Calculated properties

hydroxylated anatase TiO2(001), with 4.7 terminal OH per nm², recoil ejection of Ti(OH) from the surface, kick along the outward normal to the group Ti(OH) as a whole, which has 4 Ti-O bonds to the surface and whose Ti lies 2.25 Å below the highest atom, 1.28 nm² cell at 0 K, one trajectory after a recoil of 16.73 eV, the departing fragment being the kicked atoms with any ligands that hung on them, less any that have broken away by r²SCAN molecular dynamics -> maximum decelerating force on the outgoing fragment 7.17 eV/Å, height gained by the departing fragment at the maximum pull-back force 1.67 Å
clean Al(110) + 8.9 Cl/nm², recoil ejection of AlCl2 from the surface, single trajectory, 3.123 eV kick to the whole AlCl2 group along the outward normal (2 Al-Cl surface bonds, Al 1.66 Å below the topmost atom), 0.90 nm² cell at 0 K, fragment taken as the kicked atoms with the ligands they carried, less any lost on the way by r²SCAN molecular dynamics (remark: may be off, as the trajectory didn't conserve energy well) -> maximum decelerating force on the outgoing fragment 2.31 eV/Å, height gained by the departing fragment at the maximum pull-back force 1.08 Å